First-principles data

According to LDA, wurtzite-type GaN with beryllium substituted on 8.33% and titanium on 8.33% of the cation sites (stress-free, Ga40Be4Ti4N48 SQS supercell, one configuration, monodomain) (remark: not checked against measurements) has a piezoelectric constant e33 of 0.84 C/m², a piezoelectric constant e31 of -0.40 C/m², a piezoelectric constant e15 of -0.24 C/m² and a piezoelectric constant e31,f of a clamped film of -0.64 C/m².
According to HSE06, Pca2₁ ZrO2 with 12.5% Dy on cation sites, compensated by vacancies on 3.12% of O sites (zero external stress, one Zr28Dy4O62 SQS supercell, one domain, index 1 for the long axis and 3 for the polar axis, pointing along P relative to fluorite) (remark: not checked against measurements; a more distorted form of the stress-free polar phase is lower) has a piezoelectric constant e33 of -0.79 C/m², a piezoelectric constant e31 of -0.75 C/m², a piezoelectric constant e32 of -1.11 C/m², a piezoelectric constant e15 of -0.05 C/m² and a piezoelectric constant e24 of 0.70 C/m².
According to HSE06, wurtzite AlN with Sr on 8.33% of the cation sites and Hf on 8.33% of the cation sites (stress-free, one quasi-random Al40Sr4Hf4N48 cell, single domain) (remark: not checked against measurements) has a piezoelectric constant e33 of 1.49 C/m², a piezoelectric constant e31 of -0.58 C/m², a piezoelectric constant e15 of -0.37 C/m² and a piezoelectric constant e31,f of a clamped film of -1.15 C/m².
According to r²SCAN+rVV10, Pca2₁ HfO2 with 3.12% Ba on cation sites, compensated by vacancies on 1.56% of O sites (zero external stress, one Hf31BaO63 SQS supercell, one domain, index 1 for the long axis and 3 for the polar axis, pointing along P relative to fluorite) (remark: not checked against measurements) has a piezoelectric constant e33 of -1.41 C/m², a piezoelectric constant e31 of -1.59 C/m², a piezoelectric constant e32 of -1.61 C/m², a piezoelectric constant e15 of -0.25 C/m² and a piezoelectric constant e24 of 0.55 C/m².